Crystal, Space group, System, Functional, Remark, net spin moment [Bohr magnetons per atom], experiment
Mg₃TlNiO₆, R-3c, -, r2SCAN, -, 0.09, -
CrTaO₄, I4₁md, "spin-polarized, FM", PBE+U, -, 0.50, -
BiMn2SbO6, Cmcm, -, PBE+U, -, 0.00, -
Zr₂CrB₂, P4/mbm, "(001) biaxial strain, ε = +2%", PBE, not the ground state, 0.20, -
Cr2PI, Pmn21, +1% uniaxial strain along [001], LDA, -, 0.00, -
KNiZr₂F₁₁, P-1, -, r2SCAN, -, 0.13, -
Gd₃TaO₇, C222₁, -, PBE+U, -, 1.91, -
LiAg₃Ir₂O₆, C2/m, -, PBE, -, 0.17, -
HfVSe4, P2/m, -, LDA, -, 0.15, -
FeCr2O4, Fd-3m, +2% biaxial strain in the (001) plane, HSE03, -, 0.29, "unstrained FeCr2O4 (spinel, Fd-3m): saturation moment per atom = 0.12 μB (4.2 K, at 10 kOe)"
Mg4ReN4, P-43m, -1.5% biaxial strain in the (001) plane, PBEsol, -, 0.20, -
CdMnO₃, I4/mcm, -, LDA, -, 0.00, -
FeMo₂, P-3m1, "50% unlike-species pairs, P-3m1 ordering", LDA, -, 0.78, -
Cr₂AsBr₂I, Pmm2, in the unit cell of Cr₂PBr₂I, rev-vdW-DF2, -, 1.00, -
D019 Mn₃Ga, -, in the unit cell of Mn₃Sn, PBEsol, -, 2.07, "unstrained Mn3Ga (Ni3Sn type (D0_19), P63/mmc): saturation moment per atom = 0.015 μB (0 K, from saturation magnetization)"
Cs₂KCo₃F₉, P6₃/mmc, -, r2SCAN, -, 0.60, -